Simulation summary

* tetragonal LaSi2TaO8 in I-4, tetragonal, neutral Ta-on-Si antisite defect (site 2 of 2), 24-atom cell: r²SCAN+rVV10 calculated widest band gap in the vicinity of the Fermi level 3.156 eV, calculated energy gap between occupied and unoccupied states 0.000 eV
* tetragonal CoPt3 in P4/mmm, tetragonal: DFT-PBEsol longitudinal wave speed cL in a polycrystal 4.610 km/s, transverse sound velocity vt of the polycrystalline aggregate 2.317 km/s, Debye temperature from elastic constants 321.1 K